{"compound": "cubic Y2O3", "system": "Ca-F pair (Ca_Y–F_O), charge -1, spin 1/2, on the Y site with 6 O at a mean 2.28 Å, about C1 symmetry, nucleus: Y with 6 O at 2.27 to 2.34 Å, 3.83 Å from the atom with the most spin", "method": "DD-PBE0 on HSE06 geometries", "remark": "hardly checked against measurements for such a metal; the orbital term is left out, and may be large; the isotropic part lacks core polarization", "⁸⁹Y Fermi contact coupling a_iso [MHz]": -25.4, "anisotropic ⁸⁹Y hyperfine parameter b (A∥ = a + 2b) [MHz]": -1.41}